First-principles data

crystal, symmetry, system, theory, remark, result
Ca2NiSi3, Fddd, "(011) surface, no spin", r2SCAN, -, E_surf 1.05 J/m2
orthorhombic BaCaSi, "Pnma, no. 62", -, HSE06, -, computed minimum direct band gap 0.64 eV; computed Eg (with SOC) 0.64 eV
trigonal Sr3AlHfTaO9, "P3m1, no. 156", -, r2SCAN, -, shear modulus of elasticity 107 GPa; Young's modulus (Y) 268 GPa
monoclinic LaScW2N6, "C2/c, no. 15", O_N defect, the study of a defect in HSE06 (with r2SCAN's lattice and size correction), -, "EC − ED for O (HSE06) 0.52 eV; min(ET − EV, EC − ET) for the deepest defect level in HSE06 0.52 eV"
orthorhombic Cd2HfO4, "Pbam, no. 55", -, HSE06, -, volume per atom 13.0 Å3/atom
NdNi2Si2, I4/mmm, -, r2SCAN, -, shear modulus of elasticity 75 GPa; Young's modulus (Y) 191 GPa
Ca6HfS8, Fm-3m, -, r2SCAN, -, ΔEf -2.34 eV per atom
rhombohedral ScGaO3, "R3c, no. 161", -, r2SCAN, -, B0 194 GPa
tetragonal Hf5Te4, "I4/m, no. 87", -, r2SCAN, -, γ (most stable face and termination) 0.39 J/m2; work function Φ for the most stable facet and termination 4.66 eV
monoclinic LiBiO2(OH)2, "P21/c, no. 14", (100) facet, r2SCAN+D4, -, ionisation energy 6.23 eV
Cs6PtGa4S10, P-1, (12-1) surface, r2SCAN, -, E_surf 0.23 J/m2
monoclinic Cs2KYH6, "P21, no. 4", (100) facet, r2SCAN, -, E_surf 0.26 J/m2
monoclinic CsGaSe2, "C2/c, no. 15", -, r2SCAN, -, ΔEf -1.16 eV per atom
tetragonal PbZr2O2, "I4/mmm, no. 139", V_O⁰ defect, r2SCAN, -, ΔM_tot per vacancy 0.00 Bohr magnetons
CuBe3AlO5, R3m, -, r2SCAN, -, D_calc 4.10 g cm⁻³; energy relative to competing phases 5 meV/atom; cohesive energy per atom 6.01 eV per atom
monoclinic Rh5IrSe8, "P2/m, no. 10", "(100) facet, slab: large", RPBE, -, DFT-RPBE adsorption energy E_ads of H -0.25 eV; DFT-RPBE adsorption energy E_ads of S -0.74 eV; RPBE adsorption energy of H relative to that of S 0.49 eV
triclinic CsLi17VSb5S24, "P1, no. 1", -, r2SCAN+rVV10, -, dominant facet family's share of the equilibrium crystal shape (ECS) area 59 %
monoclinic Ca10CoCr9O38(O2), "C2, no. 5", -, r2SCAN+U, the magnetic order is undecided, net magnetic moment μ 0.08 μB per atom
hexagonal W3B2C2, "P63/mmc, no. 194", -, r2SCAN, -, ΔEf -0.18 eV per atom
orthorhombic Y2HfTe4S, "Pnma, no. 62", -, r2SCAN+rVV10, -, volume per atom 26.9 Å3/atom
tetragonal Cu4WO5, "I4, no. 79", -, r2SCAN+U+rVV10, -, B0 157 GPa
tetragonal Mn4Ir5Au3Al2, "P4mm, no. 99", -, r2SCAN, -, net magnetic moment μ 0.00 μB per atom
orthorhombic La4Y2Cu3P3O6, "Cmc21, no. 36", -, r2SCAN, -, volume per atom 17.0 Å3/atom
PdZr2AsTe2, R-3m, -, r2SCAN, -, B0 100 GPa